Task: estimate the LDA result for a neutral vanadium-on-ruthenium antisite defect in V$_{2}$MoRu (P4/mmm) (cell size N$_{atoms}$ = 32).
Answer: density of states within about 0.4 eV of the Fermi level 0.672 states/eV per atom

Task: estimate the r²SCAN+SOC result for Ba$_{3}$TaSn$_{2}$O$_{9}$ (P4/mmm).
Answer: density of states within about 0.4 eV of the Fermi level 0.105 states/eV per atom

Task: estimate the mBEEF result for La$_{2}$Cu$_{2}$Ga (C2/m).
Answer: density of states within about 0.4 eV of the Fermi level 0.819 states/eV per atom

Q: What does vdW-DF-C09 give for Br$_\text{Te}$ in Ca$_{3}$NTe (R-3m) (substituted fraction x = 1/7)?
A: The density of states within about 0.4 eV of the Fermi level is 0.433 states/eV per atom.

Task: estimate the HSE12s result for Ba$_{2}$Pd$_{6}$BSb (C2/m) (remark: doubtful: the average over energy may be far from the value at the Fermi level itself, and can even change the other way).
Answer: density of states within about 0.4 eV of the Fermi level 0.393 states/eV per atom

Q: What does r2SCAN give for Ti$_{3}$VCo$_{4}$ (P4/mmm)?
A: The density of states within about 0.4 eV of the Fermi level is 0.634 states/eV per atom, the spin polarisation near the Fermi level is 66.80 % and the largest spin moment on one atom is 1.381 μB.

Q: What does optB88-vdW give for Pt substituting for Pd in PdBiSe (P213) (1 in 8)?
A: The density of states within about 0.4 eV of the Fermi level is 0.420 states/eV per atom.

Task: estimate the BEEF-vdW result for Pb$_\text{In}$ in ScNi$_{9}$In$_{2}$ (C2/m) (substituted fraction x = 1/6).
Answer: density of states within about 0.4 eV of the Fermi level 1.105 states/eV per atom, spin polarisation near the Fermi level -21.34 %, net spin moment of the cell 6.063 μB and largest spin moment on one atom 0.291 μB

Q: What does r2SCAN give for La$_{2}$RuNi$_{3}$As$_{4}$ (C222)?
A: The density of states within about 0.4 eV of the Fermi level is 0.546 states/eV per atom.

Q: What does vdW-DF3-opt2 give for Ir$_{2}$Rh$_{3}$NiPt (P-1)?
A: The density of states within about 0.4 eV of the Fermi level is 1.376 states/eV per atom.

Task: estimate the PBEsol result for Hf$_{4}$NO (P-1).
Answer: density of states within about 0.4 eV of the Fermi level 0.470 states/eV per atom

Task: estimate the LDA result for Ni substituting for Al (site 1 of 6) in TaNb3Al12 (P2/m) (1 in 24).
Answer: density of states within about 0.4 eV of the Fermi level 0.384 states/eV per atom, spin polarisation near the Fermi level -3.48 %, net spin moment of the cell 0.355 μB and largest spin moment on one atom 0.176 μB

Task: estimate the r²SCAN+rVV10 result for CoCuF6 (R-3) (remark: doubtful: the run may have ended in a false, metastable or unconverged electronic or spin state).
Answer: density of states within about 0.4 eV of the Fermi level 0.396 states/eV per atom and spin polarisation near the Fermi level -74.62 %

Task: estimate the r2SCAN result for Rh$_{4}$InSe$_{8}$ (I-4m2).
Answer: density of states within about 0.4 eV of the Fermi level 0.563 states/eV per atom

Task: estimate the OFR2 result for W2RuB2 (P4/mbm).
Answer: density of states within about 0.4 eV of the Fermi level 0.576 states/eV per atom

Task: estimate the r2SCAN result for Pb$_\text{Cu}$ in RbUCuS$_{3}$ (Cmcm) (substituted fraction x = 1/6).
Answer: density of states within about 0.4 eV of the Fermi level 0.257 states/eV per atom, spin polarisation near the Fermi level 99.59 %, net spin moment of the cell 13 μB and largest spin moment on one atom 2.079 μB

Task: estimate the HSE06 result for Fe$_\text{Co}$ in Ti$_{4}$Co (I4/m) (substituted fraction x = 1/5).
Answer: density of states within about 0.4 eV of the Fermi level 0.844 states/eV per atom

Task: estimate the r2SCAN result for Zr$_\text{Nb}$ in HfTaNb (P3m1) (substituted fraction x = 1/9).
Answer: density of states within about 0.4 eV of the Fermi level 1.182 states/eV per atom

Q: What does HSE06 give for La substituting for Y (3-fold site) in Y5Ir2Sb (I4/mcm) (5% La)?
A: The density of states within about 0.4 eV of the Fermi level is 0.668 states/eV per atom.

Q: What does LDA give for neutral V$_\text{Zr}$ (next to 2 C and 4 N) in Hf$_{6}$Zr$_{2}$CN$_{7}$ (Pmmm) (cell size N$_{atoms}$ = 32)?
A: The density of states within about 0.4 eV of the Fermi level is 0.239 states/eV per atom.

Q: What does TASK give for ScPtIn$_{2}$ (C2/m)?
A: The density of states within about 0.4 eV of the Fermi level is 0.461 states/eV per atom.

Q: What does vdW-DF2 give for neutral V$_\text{Ta}$ in TaW$_{6}$Al (P4/mmm) (cell size N$_{atoms}$ = 32)?
A: The density of states within about 0.4 eV of the Fermi level is 0.754 states/eV per atom.

Q: What does PBEsol give for Cd$_\text{Mg}$ in MgIn$_{2}$ (C2/c) (substituted fraction x = 1/8)?
A: The density of states within about 0.4 eV of the Fermi level is 0.401 states/eV per atom.

Task: estimate the HSE06 result for Zr$_{2}$Co$_{12}$P$_{7}$ (P-6).
Answer: density of states within about 0.4 eV of the Fermi level 0.211 states/eV per atom and largest spin moment on one atom 1.762 μB

Q: What does HSE06 give for SrLaAuIn (F-43m)?
A: The density of states within about 0.4 eV of the Fermi level is 0.559 states/eV per atom.

Task: estimate the r2SCAN result for a neutral Sb vacancy in AuInSb (F-43m) (48-atom cell).
Answer: density of states within about 0.4 eV of the Fermi level 0.459 states/eV per atom

Task: estimate the PBEsol result for Fe$_\text{Bi}$ in Ba$_{4}$ScBi$_{3}$O$_{12}$ (Im-3m) (substituted fraction x = 1/6).
Answer: density of states within about 0.4 eV of the Fermi level 0.146 states/eV per atom, spin polarisation near the Fermi level -11.46 %, net spin moment of the cell 3.487 μB and largest spin moment on one atom 2.970 μB

Task: estimate the OFR2 result for neutral V$_\text{Ge}$ in Si$_{4}$C$_{3}$Ge (Pmn2$_{1}$) (cell size N$_{atoms}$ = 32).
Answer: density of states within about 0.4 eV of the Fermi level 0.114 states/eV per atom

Task: estimate the r2SCAN result for neutral Ar$_\text{i}$ in MgZnGa (C2/m) (cell size N$_{atoms}$ = 24).
Answer: density of states within about 0.4 eV of the Fermi level 0.290 states/eV per atom

Q: What does r2SCAN give for Au$_\text{Pd}$ (8-fold site) in BaPd$_{3}$Ga$_{4}$ (P4/mmm) (16.7% Au substitution)?
A: The density of states within about 0.4 eV of the Fermi level is 0.404 states/eV per atom.

Task: estimate the LAK result for ScGe$_{2}$BiSe$_{5}$ (P3m1).
Answer: density of states within about 0.4 eV of the Fermi level 0.198 states/eV per atom

Task: estimate the PBEsol result for Y$_{6}$LuGaO (F-43m).
Answer: density of states within about 0.4 eV of the Fermi level 1.024 states/eV per atom and energy of mixing from Y6Ga2O and Y6Lu2O in the Fm-3m structure 46.10 meV/atom